Simulation summary

When Pb substituting for Cu at the unstable stacking fault for 1/6[11$\bar{2}$] slip on (111) in Cu (Fm$\bar{3}$m) is calculated with DFT (r2SCAN) (remark: not checked against measurements), the segregation energy (on the site nearest the fault plane, negative if bound) is -0.186 eV and the change in the fault energy per 1% of sites (estimated for a dilute random solution) is -9.7 mJ/m².

We ran PBEsol on r2SCAN geometries on Ta substituting for Pt at an intrinsic stacking fault (ISF) on (111) in Pt (Fm$\bar{3}$m) (remark: not checked against measurements) and found that its segregation energy (on the site nearest the fault plane, negative if bound) is -0.094 eV and its segregation energy (on the lowest site near the fault, negative if bound) is -0.084 eV.

When C on Al's site at the prismatic stacking fault on (11-20) in AlN (P63mc) (with a shift of 1/2[1-101], charge +1) is calculated with DFT (r2SCAN) (remark: not checked against measurements), the segregation energy (on the site nearest the fault plane, negative if bound) is -0.292 eV and the segregation energy (on the lowest site near the fault, negative if bound) is -0.431 eV.

We ran RPBE on r2SCAN geometries on Ca on W's site at the top of the slip by 1/2[11-1] on (112) in W (Im-3m) (remark: not checked against measurements) and found that its segregation energy (on the site nearest the fault plane, negative if bound) is -0.893 eV.

When Hf substituting for one Si atom at a depth of 0.6 Å in Co/Si-terminated CoSi(100) is calculated with RPBE on rescaled rev-vdW-DF2 geometries (remark: the same calculation in rev-vdW-DF2 missed its lab check on pure metals), the segregation energy (from the like site 4.4 Å deep, negative if this site is favored) is -0.78 eV.

We ran HSE06 on r2SCAN geometries (VASP) on P on C's site at the double Shockley stacking fault (6,2) on (0001) in SiC (P63mc) (4H polytype, Zhdanov numbers counted towards the Si face, charge +1) (remark: not checked against measurements; uncertain by about 0.01 eV from the potential step across the fault) and found that its segregation energy (on the site nearest the fault plane, negative if bound, from the bulk's cubic site, from the side of the polar fault on which the guest's energy is lower) is 0.172 eV and its segregation energy (on the lowest site near the fault, negative if bound, from the bulk's cubic site, from the side of the polar fault on which the guest's energy is lower) is 0.006 eV.

We ran r2SCAN (VASP) on Li in an interstitial site at the coherent twin boundary with (111) twin plane in Ge (Fd$\bar{3}$m) (charge state +1) (remark: not checked against measurements; the reference site may not be converged) and found that its segregation energy (on the lowest site in the fault, negative if bound) is -0.095 eV.

We ran r2SCAN (VASP) on Se substituting for As at an intrinsic stacking fault (ISF) on (111) in GaAs (F$\bar{4}$3m) (charge state +1) (remark: not checked against measurements; uncertain by about 0.005 eV from the potential step across the fault) and found that its segregation energy (on the site nearest the fault plane, negative if bound, from the side of the polar fault on which the guest's energy is lower) is -0.026 eV.

We ran RPBE on r2SCAN geometries on Ta on Ru's site at the coherent twin boundary on (111) in Ru (Fm-3m) (remark: not checked against measurements) and found that its segregation energy (on the site nearest the fault plane, negative if bound) is 0.079 eV and its segregation energy (on the lowest site near the fault, negative if bound) is -0.051 eV.

We ran DFT (r2SCAN) on Se_Ti at the (0001) I2 stacking fault in Ti (P6$_3$/mmc) (remark: not checked against measurements; the reference site may not be converged; this method probably overstates the magnetism) and found that its segregation energy (on the site nearest the fault plane, negative if bound) is -0.482 eV.

We ran RPBE on rescaled r2SCAN geometries (VASP) on substitutional Ni on the Sc sublattice at an anti-phase boundary on (111) in Al$_3$Sc (Pm$\bar{3}$m) (R = 1/2[1$\bar{1}$0]) (remark: not checked against measurements; the reference site may not be converged; a lower structure may be missing) and found that its segregation energy (on the site nearest the fault plane, negative if bound) is -0.427 eV.

We ran DFT (r2SCAN) on Y replacing Ga at the I$_1$ fault, (0001) plane, in GaN (P6$_3$mc) (charge state 0) (remark: not checked against measurements) and found that its segregation energy (on the site nearest the fault plane, negative if bound) is 0.004 eV, its segregation energy (on the lowest site near the fault, negative if bound) is 0.003 eV and its change in the fault energy per 1% of sites (estimated for a dilute random solution) is 3.6 mJ/m².

When Ti in place of one Si atom 1.5 Å below the Si-terminated IrSi(011) surface (axes b < a < c) is calculated with r2SCAN+rVV10 on rescaled rev-vdW-DF2 geometries (remark: the same calculation in rev-vdW-DF2 missed its lab check on pure metals; a whole plane shifted sideways, so it may depend on the slab's size; reference state: a whole plane shifted sideways, so it may depend on the slab's size), the segregation energy (from the like site 4.5 Å deep, negative if this site is favored) is 0.12 eV.

We ran PBEsol on r2SCAN geometries on interstitial Li at the prismatic stacking fault on (11-20) in ZnO (P63mc) (with a shift of 1/2[1-101], charge +1) (remark: not checked against measurements) and found that its segregation energy (on the lowest site in the fault, negative if bound) is -0.514 eV.

We ran rev-vdW-DF2 on one arsenic atom incorporated in delta-phase Ni$_2$Si at the silicon lattice site 3.1 Å below the (100) surface terminated by nickel (axes chosen so that b < a < c) (remark: this method missed its lab check on pure metals; run without spin, though it may be magnetic) and found that its segregation energy (from the like site 3.5 Å deep, negative if this site is favored) is -0.04 eV.

When Pb on Si's site at the intrinsic stacking fault on (111) in Si (Fd-3m) (charge 0) is calculated with PBEsol on rescaled r2SCAN geometries (VASP) (remark: not checked against measurements), the segregation energy (on the site nearest the fault plane, negative if bound) is -0.080 eV.

When P substituting for Ir at an intrinsic stacking fault (ISF) on (111) in Ir (Fm$\bar{3}$m) is calculated with DFT (r2SCAN) (remark: not checked against measurements; a lower structure may be missing), the segregation energy (on the site nearest the fault plane, negative if bound) is -0.355 eV.

We ran PBEsol on r2SCAN geometries on Se_Rh at the (111) CTB in Rh (Fm$\bar{3}$m) (remark: not checked against measurements) and found that its segregation energy (on the site nearest the fault plane, negative if bound) is -0.103 eV.

We ran PBEsol on r2SCAN geometries on Si-site Sb at a (110) planar stacking fault (SF) in WSi$_2$ (I4/mmm) (R = 1/4[1$\bar{1}$1]) (remark: not checked against measurements) and found that its segregation energy (on the site nearest the fault plane, negative if bound) is 0.286 eV and its segregation energy (on the lowest site near the fault, negative if bound) is 0.035 eV.

We ran DFT (r2SCAN) on substitutional Ge on the Al sublattice at an anti-phase boundary on (110) in RuAl (Pm$\bar{3}$m) (1/2[1$\bar{1}$1] translation, with the structure then moved off ideal parallel to the fault plane) (remark: not checked against measurements) and found that its segregation energy (on the site nearest the fault plane, negative if bound) is 0.169 eV and its segregation energy (on the lowest site near the fault, negative if bound) is 0.016 eV.

We ran RPBE on r2SCAN geometries on Ti-site Si at a (001) planar stacking fault (SF) in TiSi$_2$ (Fddd) (displacement vector 1/4[110], lattice parameters b < a < c) (remark: not checked against measurements; a lower structure may be missing) and found that its segregation energy (on the site nearest the fault plane, negative if bound) is -0.267 eV.